Simulation summary

Ni3Pt4IrSi4 in Pm
functional: r2SCAN meta-GGA
avg. NN distance at the Ir site (5 neighbors): 2.515 Å